DFT results

| formula | space group | case | method | remark | Be–C distance for the 3 nearest C atoms among the neighbors of Be and of its initial site [Å] | Be–C stretching force constant for the 3 nearest C atoms among the neighbors of Be and of its initial site [eV/Å²] | Be–Si distance for the 3 nearest Si atoms among the neighbors of Be and of its initial site [Å] | Be–Si stretching force constant for the 3 nearest Si atoms among the neighbors of Be and of its initial site [eV/Å²] | length of the 4th to 6th shortest Be···Si contacts among Si atoms neighboring Be or its site before relaxation [Å] | Be–Si stretching force constant for the 4th to 6th nearest Si among the neighbors of Be and of its initial site [eV/Å²] |
|---|---|---|---|---|---|---|---|---|---|---|
| 3C-SiC | F-43m | Be on C's site, charge +4, Be relaxed off the site, like an interstitial beside a vacancy | PBEsol | from a small supercell, whose images affect the defect strongly | 1.83 | 4.8 | 2.30 | 4.9 | 2.34 | 3.6 |